zircon-type CaCrO4, Cr_Ca^{0} center, 36 atoms per supercell / DFT-PBE (remark: doubtful) / maximum spin magnetic moment on a single atom 2.568 μB
RhCo [P-6m2] / DFT-PBE / total magnetic moment per atom 1.20 μB/atom
indium gallium aluminum phosphide In2GaAlP4 [Cm], (010) surface, 10.0-Å-thick slab / DFT-PBEsol / nearest-neighbor distance averaged over all atoms 2.387 Å / extent of the slab's atomic coordinates along the surface normal 8.637 Å / min. internuclear distance 2.302 Å
(001) β-tin Si surface [I4_1/amd], 16.5-Å-thick slab / DFT-r2SCAN / workfunction 4.38 eV; vs measured: Si (Fd-3m): work function 4.85 eV (single crystal, (001) face, 2x1 reconstructed clean surface)
AuCuSn8 [C222], (100) surface, 13.3 Å film / MACE-MPA-0 (machine-learned potential) / γ_surf 0.42 J/m^2
PbSiCS [R3m], sheet, layer count 2 / DFT-r2SCAN (remark: doubtful) / valence band maximum below the vacuum level 4.18 eV
MoSTe [Cm], sheet, 1 layer / DFT (LDA) (remark: doubtful) / conduction band minimum below the vacuum level 4.16 eV
L12 Ag3Au [Pm-3m] / RPBE / electronic density of states near the Fermi level (within about 0.4 eV) 0.282 states/eV per atom / Voigt–Reuss–Hill shear modulus 23.95 GPa / E_Hill 65.32 GPa / mixing energy relative to Au and Ag in the Fm-3m structure -43.17 meV/atom